Computed values

With r²SCAN+U, we obtain for VZrCrO6 in #102 an electron effective mass of 1.70 m₀.
With r²SCAN shifted to the HSE06 gap, we obtain for Na2Si3O7 (disodium trisilicate) in #15 a n∞ of 1.62, a high-frequency dielectric constant of 2.63, a RI at 589 nm of 1.63, a static electronic birefringence of 0.011, a birefringence Δn at 589 nm of 0.012 and an Abbe number Vd of 83.
With r²SCAN+U, we obtain for NiLi2Ge3O8 in #212 a magnetization M of 0.14 μB per atom.
Calculations on Ir3Mn in #12 with r2SCAN yield a Mn 3d partial density of states at the Fermi level per eV per Mn atom of 0.46 and an Ir 5d partial density of states at the Fermi level per eV per Ir atom of 0.69.
Calculations on Ru2Zr2Sc in #63 with r2SCAN yield a C11 of 282 GPa, a C12 of 92.3 GPa, a C13 of 70.2 GPa, a C22 of 234 GPa, a C23 of 107 GPa and a C33 of 224 GPa.
With r²SCAN+rVV10, we obtain for EuICl in #62 a cell volume per atom of 29.5 Å^3/atom.
Calculations on Zn3Ag4Y2 in #69 with r2SCAN yield a maximum ρλ over the transport axes of 16.0 ×10⁻¹⁶ Ω m².
With r2SCAN, we obtain for Y5Ge2Bi in I4/mcm a minimum Y–Ge interatomic distance of 2.89 angstrom and a minimum Y–Bi interatomic distance of 3.35 angstrom.
Calculations on TmLiSiO4 in #62 with HSE06 (remark: 4f levels left out) yield a calculated band gap of 6.68 eV.
With r²SCAN+rVV10, we obtain for HoTlTe2 in #166 a splitting of the top two valence bands of 0.91 eV.
Calculations on FeCuYRaO5 in #99 with r2SCAN yield a Néel temperature of 404 K, a mean-field transition temperature TMF of 767 K, a Curie–Weiss temperature of -784 K, a magnon bandwidth W of 461 meV, a fastest spin-wave speed of 43 km/s and a smallest spin wave velocity of 15 km/s.
With r2SCAN, we obtain for Ca2NiPt3Sb4 in P-4m2 a width of the energy range where the principal components of Re ε differ in sign of 0.00 eV and an avg. Im ε_inter for λ from 800 to 2500 nm of 31.